Simulation summary

Task: estimate the r2SCAN+rVV10 result for VRh2Ga (I4/mmm).
Answer: DOS near E_F (about ±0.4 eV) 0.617 states/eV per atom, spin polarisation in the vicinity of the Fermi level 46.01 % and maximum atom-resolved spin moment 0.835 μB

Q: What does DFT (r2SCAN) give for Ti2W2Ru6CoNi5 (I-42m)?
A: The E_f is -0.2 eV per atom.

Task: estimate the DD-r2SCANH result for a Se-for-I substitution in iodine monochloride (Cmcm, no. 63) (substituted fraction x = 1/16).
Answer: calculated largest gap near E_F 2.316 eV, calculated ε(lowest unoccupied) − ε(highest occupied) 2.316 eV, total spin moment m_s of the cell 1 μB and maximum atom-resolved spin moment 0.545 μB

Task: estimate the PET-OMat-S (machine-learned potential) result for Co3 Cu3 Ni1 (I4mm, no. 107).
Answer: E_f 0.1 eV per atom

Task: estimate the PET-OMat-S (machine-learned potential) result for Al2 C1 Y6 (Fm-3m, no. 225).
Answer: minimum optical phonon frequency ω_min at the Γ point (imaginary modes negative) 43.10 cm⁻¹

Task: estimate the DFT (r2SCAN) result for neutral H in an interstitial position in K2 Sb2 Se1 Te3 (P1, no. 1) (32-atom supercell).
Answer: maximum displacement of a host atom from its unrelaxed position 0.566 Å

Q: What does DFT (r2SCAN) give for a (100) slab of As2 Hf1 Ni1 (~10 Å thick, indexed on the ordered crystal's axes)?
A: The DOS near E_F (about ±0.2 eV) is 0.649 states/eV per atom.

Task: estimate the hybrid DFT (HSE06) result for an Au5 Ge1 Zn4(110) slab (P4/mmm, no. 123) (6.8 Å thick layer).
Answer: DOS near E_F (about ±0.2 eV) 0.316 states/eV per atom

Q: What does hybrid DFT (HSE06) give for the (11-20) surface of InSn (P-6m2) (14.6 Å film)?
A: The calculated energy band gap is 0.0 eV.
When bulk InSn (phase not stated) is measured, the band gap is 0 eV (a metal, no gap).

Task: estimate the DFT (PBEsol) result for a (010) film of IrNiO4 (about 12 Å thick ({110} on the underlying tetragonal axes)).
Answer: magnetization M 0.2 μB per atom

Task: estimate the hybrid DFT (HSE06) result for a P-for-N substitution (5-fold site) in Cs1 H6 Li2 N3 (Cmcm, no. 63) (substituted fraction x = 1/12).
Answer: calculated largest gap near E_F 3.542 eV and calculated ε(lowest unoccupied) − ε(highest occupied) 3.542 eV

Q: What does DFT (LDA) give for the (010) surface of FeIr5 (Cm) (8.1 Å film)?
A: The calculated energy band gap is 0.0 eV.

Task: estimate the DFT (r2SCAN) result for a neutral missing vanadium atom (next to 4 Pd and 10 V) in Pd1 V7 (I4/mmm, no. 139) (32-atom supercell, V-rich conditions).
Answer: formation enthalpy 2.4 eV

Q: What does SevenNet-l3i5 (machine-learned potential) give for In3Al2GaAs3Sb3 (P31m)?
A: The Hill-averaged shear modulus G_H is 19.72 GPa, the isotropic Young's modulus in the Voigt–Reuss–Hill (VRH) scheme is 51.93 GPa, the highest Gamma-point phonon wavenumber of the calculated cell is 311.4 cm⁻¹, the alloy formation enthalpy from the P3m1 parent compounds InGaAsSb and InAlAsSb is -0.067 meV/atom, the polycrystalline Poisson's ratio ν (Hill average) is 0.317 and the Vickers hardness (empirical model) is 2.977 GPa.

Q: What does hybrid DFT (HSE06) give for a Cu1 O1 P1 U1(100) slab (P4/nmm, no. 129) (3.7 Å thick layer)?
A: The magnetization M is 0.5 μB per atom.

Task: estimate the DFT (r2SCAN) result for a Ga5 Ir6 Ni1(001) slab (Immm, no. 71) (6.4 Å thick layer).
Answer: magnetization M 0.1 μB per atom

Q: What does vdW-DF give for a Ge1 Nb5(010) slab (Cmmm, no. 65) (20.3 Å thick layer) (remark: doubtful: it includes the strain energy of another functional's geometry)?
A: The surface energy is 2.5 J/m².

Q: What does hybrid DFT (HSE06) give for a two-dimensional crystal of ordered Sb2Se1.5Te1.5 (remark: doubtful)?
A: The E_vac − E_CBM is 4.5 eV.

Task: estimate the DFT (PBEsol) result for a neutral missing La atom in Al1 La2 Ni4 P3 (P-4m2, no. 115) (30-atom supercell).
Answer: DOS near E_F (about ±0.4 eV) 0.609 states/eV per atom

Task: estimate the r2SCAN+SOC result for a N2 Ta1 W1(110) slab (Cmc21, no. 36) (12.2 Å thick layer) (remark: doubtful: it includes the strain energy of another functional's geometry).
Answer: surface energy 2.3 J/m²

Q: What does hybrid DFT (HSE06) give for a FeB-type titanium monosilicide(110) slab (9.5 Å thick layer)?
A: The DOS near E_F (about ±0.2 eV) is 0.286 states/eV per atom.

Q: What does CHGNet 0.3.0 (machine-learned potential) give for Ag2 Cr1 O2 (P-3m1, no. 164)?
A: The V/N is 14 Å³ per atom.

Task: estimate the HISS result for an In-for-Sn substitution in S2 Se2 Sn1 W1 (P-6m2, no. 187) (substituted fraction x = 1/4).
Answer: DOS near E_F (about ±0.4 eV) 0.145 states/eV per atom

Q: What does DFT (r2SCAN) give for a neutral Al vacancy in Pd3Al (P4/mbm) (32-atom cell)?
A: The DOS near E_F (about ±0.4 eV) is 0.659 states/eV per atom.

Q: What does r2SCAN+SOC give for Ni1 Pd2 Sc3 Sn3 (P31m, no. 157)?
A: The DOS near E_F (about ±0.4 eV) is 0.349 states/eV per atom.

Q: What does HISS give for inverse Heusler Mn2CoGa (remark: doubtful: the run may have ended in a false, metastable or unconverged electronic or spin state)?
A: The DOS near E_F (about ±0.2 eV) is 0.248 states/eV per atom, the spin polarisation in the vicinity of the Fermi level is 1.75 % and the maximum atom-resolved spin moment is 3.789 μB.

Task: estimate the DFT (r2SCAN) result for Ba4 N1 P7 Ti4 (I-42m, no. 121).
Answer: DOS near E_F (about ±0.4 eV) 0.154 states/eV per atom and alloy formation enthalpy from the P4/nmm parent compounds BaTiN2 and BaTiP2 45.84 meV/atom

Task: estimate the hybrid DFT (HSE06) result for an Y-for-La substitution (next to 1 Bi, 3 Sb and 2 Te) in Bi1 La6 Sb3 Te2 (P-1, no. 2) (substituted fraction x = 1/18).
Answer: DOS near E_F (about ±0.4 eV) 0.304 states/eV per atom

Task: estimate the hybrid DFT (HSE06) result for a neutral Ir vacancy in W2IrCo (P4/mmm) (32-atom cell, from the pure elements) (remark: doubtful: it includes the strain energy of another functional's geometry).
Answer: formation enthalpy 4.9 eV

Task: estimate the hybrid DFT (HSE06) result for a neutral missing Sr atom in Bi1 Rh4 Sn3 Sr2 (P-4m2, no. 115) (30-atom supercell).
Answer: DOS near E_F (about ±0.4 eV) 0.417 states/eV per atom

Task: estimate the DFT (r2SCAN) result for a Ti-for-W substitution in Ta1 W2 (I4/mmm, no. 139) (substituted fraction x = 1/18).
Answer: DOS near E_F (about ±0.4 eV) 0.585 states/eV per atom

Q: What does MACE-MPA-0 (machine-learned potential) give for a S-for-O substitution (site 2 of 3) in Ba2 O5 Sc2 (Pbam, no. 55) (substituted fraction x = 1/20)?
A: The substitution energy is 3.2 eV.